Calculated properties

rev-vdW-DF2 gives CNC(CH₂)NC(ads) on CoSi(100) with Co/Si termination a q_Bader(ads) of -0.46 e, a work function shift on adsorption at 1 adsorbate per 1.17 nm² of -0.38 eV and an upper end of the adsorbate's harmonic vibrational spectrum of 3202 cm⁻¹.

r2SCAN+rVV10 gives (2,4-dimethylpentadienyl)(ethylcyclopentadienyl)ruthenium adsorbed on hydroxylated anatase TiO2(001), with 4.7 terminal OH per nm² (associative (non-dissociative) adsorption at 0.78 nm⁻²) (remark: the real surface's reconstruction is left out) a total Bader charge summed over the adsorbate atoms, net of nuclear charge of 0.13 e and an E_vac(after adsorption) − E_vac(before adsorption) of -0.83 eV.